Calculated properties

According to r2SCAN meta-GGA, V5WRu4 (P4/mmm, no. 123) has a density of 10.33 g/cm³, a mean distance to the nearest neighbour of 2.590 Å, a lattice constant a of 3.004 Å, a lattice constant c of 15.02 Å and a mean distance from the W site to its 8 nearest neighbours of 2.608 Å.
According to HSE06 hybrid DFT, CuZnHgBS4 (I-4, no. 82) has a density of 5.401 g/cm³, a mean distance to the nearest neighbour of 2.114 Å, a lattice constant a of 5.377 Å, a lattice constant c of 9.965 Å and a mean distance from the S site to its first shell of neighbours of 1.934 Å.
According to HSE06+D3, Zr2Pt3SSe9 (Cm, no. 8) has a density of 7.361 g/cm³, a mean distance to the nearest neighbour of 2.510 Å, a lattice constant a of 22.33 Å, a lattice constant b of 3.705 Å, a lattice constant c of 8.421 Å and a β of the conventional cell of 102.0 °.
At the DFT (PBEsol) level, Ni2Si (Fm-3m, no. 225) shows a density of 6.661 g/cm³, a mean distance to the nearest neighbour of 2.275 Å, a lattice constant a of 5.254 Å and a mean distance from the Ni site to its 4 nearest neighbours of 2.275 Å. Measurements on Ni2Si (Pnma) find a density of 7.2 g/cm³ (290 K).
According to DFT (PBEsol), Y2Pt2O5 (P42/m, no. 84) has a density of 9.663 g/cm³, a mean distance to the nearest neighbour of 2.077 Å, a lattice constant a of 6.422 Å, a lattice constant c of 5.400 Å and a mean distance from the Pt site to its 4 nearest neighbours of 2.020 Å.
According to HSE06 hybrid DFT, CaB2Te4 (I4/m, no. 87) has a density of 4.780 g/cm³, a mean distance to the nearest neighbour of 2.403 Å, a lattice constant a of 8.096 Å, a lattice constant c of 6.064 Å and a mean distance from the Te site to its 2 nearest neighbours of 2.273 Å.
At the r2SCAN meta-GGA level, NbW (P4/nmm, no. 129) shows a density of 13.66 g/cm³ and a mean distance to the nearest neighbour of 2.776 Å.
At the r2SCAN meta-GGA level, ordered Ba0.25Ca0.75O3 (C2, no. 5) shows a density of 3.486 g/cm³, a mean distance to the nearest neighbour of 1.703 Å, a lattice constant a of 13.19 Å, a lattice constant b of 6.081 Å, a lattice constant c of 5.977 Å and a β of the conventional cell of 116.7 °.
At the HSE06 hybrid DFT level, CaPb2Hf3O9 (Cmmm, no. 65) shows a density of 9.121 g/cm³, a mean distance to the nearest neighbour of 2.180 Å, a lattice constant a of 5.804 Å, a lattice constant b of 17.39 Å, a lattice constant c of 4.091 Å and a mean distance from the Ca site to its 12 nearest neighbours of 2.854 Å.
At the r2SCAN meta-GGA level, MoWO5 (C2/c, no. 15) shows a density of 7.067 g/cm³, a mean distance to the nearest neighbour of 1.897 Å, a lattice constant a of 8.447 Å, a lattice constant b of 6.062 Å, a lattice constant c of 7.379 Å and a β of the conventional cell of 116.5 °.
According to HSE06 hybrid DFT, Pb2FeNbO6 (Fm-3m, no. 225) (+1.6% uniaxial strain parallel to [110]) (remark: not the ground state) has a density of 8.563 g/cm³, a mean distance to the nearest neighbour of 2.145 Å, a shortest distance from Fe to its first shell of neighbours of 1.999 Å, a longest distance from Fe to its first shell of neighbours of 2.032 Å and a mean transverse strain of -0.445 %. In the lab, unstrained PbNb0.5Fe0.5O3 (alloy, rhombohedral perovskite, R3m) shows a density of 8.47 g/cm³ (ceramic, 298 K, X-ray density, X-ray diffraction).
At the r2SCAN meta-GGA level, CsRbIn2Br4 (P1, no. 1) shows a density of 3.933 g/cm³, a mean distance to the nearest neighbour of 3.089 Å, a lattice constant a of 8.717 Å, a lattice constant b of 9.422 Å and a lattice constant c of 12.75 Å.
At the r2SCAN meta-GGA level, Al4NP2Sb (Pmm2, no. 25) shows a density of 3.325 g/cm³, a mean distance to the nearest neighbour of 2.264 Å, a lattice constant a of 3.793 Å, a lattice constant b of 3.822 Å, a lattice constant c of 10.53 Å and a mean distance from the Al site to its first shell of neighbours of 2.297 Å.
At the DFT (PBEsol) level, CaMgAl2O5 (Cm, no. 8) shows a density of 3.447 g/cm³, a mean distance to the nearest neighbour of 1.880 Å, a lattice constant a of 7.427 Å, a lattice constant b of 13.77 Å, a lattice constant c of 5.217 Å and a β of the conventional cell of 134.2 °.
According to r2SCAN meta-GGA, MgZrZn (P4/nmm) has a density of 5.134 g/cm³, a mean distance to the nearest neighbour of 2.856 Å, a lattice constant a of 3.121 Å, a lattice constant c of 12.01 Å and a mean distance from the Zn site to its 12 nearest neighbours of 2.959 Å.
At the r2SCAN meta-GGA level, Sr2RuMnO6 (P4/mbm, no. 127) shows a density of 6.037 g/cm³, a mean distance to the nearest neighbour of 2.085 Å, a lattice constant a of 5.458 Å and a lattice constant c of 7.891 Å.
At the r2SCAN meta-GGA level, Sr3Li2Zn2As4 (P-3m1, no. 164) shows a density of 4.617 g/cm³, a mean distance to the nearest neighbour of 2.723 Å, a lattice constant a of 4.355 Å, a lattice constant c of 15.49 Å and a mean distance from the Li site to its 3 nearest neighbours of 2.514 Å.
According to HSE06 hybrid DFT, SrCd2Cl6 (C2/m, no. 12) has a density of 3.305 g/cm³, a mean distance to the nearest neighbour of 2.619 Å, a lattice constant a of 13.57 Å, a lattice constant b of 5.074 Å, a lattice constant c of 9.223 Å and a β of the conventional cell of 123.8 °.
At the HSE06 hybrid DFT level, Ti2Ag2ZnF14 (C2/m, no. 12) shows a density of 4.198 g/cm³, a mean distance to the nearest neighbour of 1.938 Å, a lattice constant a of 8.796 Å, a lattice constant b of 6.488 Å, a lattice constant c of 8.913 Å and a β of the conventional cell of 90.98 °.
At the HSE06 hybrid DFT level, InGaO3 (C2/c, no. 15) shows a density of 6.256 g/cm³, a mean distance to the nearest neighbour of 1.897 Å, a lattice constant a of 9.872 Å, a lattice constant b of 9.303 Å, a lattice constant c of 5.468 Å and a β of the conventional cell of 100.5 °.
At the r2SCAN meta-GGA level, NbCr3CN3 (P3m1, no. 156) shows a density of 7.053 g/cm³, a mean distance to the nearest neighbour of 2.051 Å, a lattice constant a of 2.788 Å, a lattice constant c of 10.60 Å and a mean distance from the Cr site to its 6 nearest neighbours of 2.041 Å.
At the DFT (PBEsol) level, CdMg5SSe5 (P3m1) shows a density of 3.537 g/cm³, a mean distance to the nearest neighbour of 2.543 Å, a lattice constant a of 4.200 Å, a lattice constant c of 20.31 Å and a mean distance from the Mg site to its 4 nearest neighbours of 2.560 Å.
According to r2SCAN meta-GGA, Ru3CuAl4 (Cmmm, no. 65) has a density of 7.434 g/cm³, a mean distance to the nearest neighbour of 2.552 Å, a lattice constant a of 5.970 Å, a lattice constant b of 11.69 Å, a lattice constant c of 3.040 Å and a mean distance from the Cu site to its 8 nearest neighbours of 2.679 Å.
At the HSE06 hybrid DFT level, La4Ga3FeO12 (P-1, no. 2) shows a density of 7.069 g/cm³, a mean distance to the nearest neighbour of 2.066 Å, a lattice constant a of 5.530 Å, a lattice constant b of 5.515 Å, a lattice constant c of 7.801 Å and a mean distance from the Fe site to its 6 nearest neighbours of 2.009 Å.